Formula  Space group  System  Theory  Remark  Result
TaBiO5  C2/c  -  vdW-DF  -  hole mass (harmonic mean over directions) 2.823 m_e
Ba₂RuInO₆  Fm3̄m, cubic  +1.5% equibiaxial strain in (111)  r²SCAN+D3(BJ)-ATM  not the ground state  calculated band gap 1.11 eV
V5Al  Cmmm  -  r2SCAN  -  formation energy -0.13 eV/atom
NiCu2  I4/mmm  on the lattice of NiAu2  PBEsol  without LO-TO splitting  highest zone-center phonon frequency 142 cm-1
Cs₃KRb₂Au₃F₃  Cm, monoclinic  -  LDA  doubtful: it includes the strain energy of another functional's geometry  formation energy -1.43 eV/atom
BCl  P4₂/nmc, tetragonal  under an applied pressure of 0.5 GPa  HSE06+BSE  -  binding energy of the lowest direct exciton 2.335 eV; energy of the lowest bright exciton 3.207 eV
Ag2Cd2In2TeSe5  P1  -  HISS+SOC  -  volume 29.0 Å³/atom
CuPt-ordered In2SbAs  R3m  -  r2SCAN  metallic, and in good metals electrons carry most of the heat; the lattice part leaves out scattering by electrons, so may be too high  lowest optical phonon at the zone centre (negative if imaginary) 37.98 cm⁻¹; mean lattice thermal conductivity at 300 K 12.50 W/(m K); lattice thermal conductivity across the c axis at 300 K 12.55 W/(m K); lattice thermal conductivity along the c axis at 300 K 12.40 W/(m K); mean lattice thermal conductivity at 300 K with a single isotope of each element 12.55 W/(m K)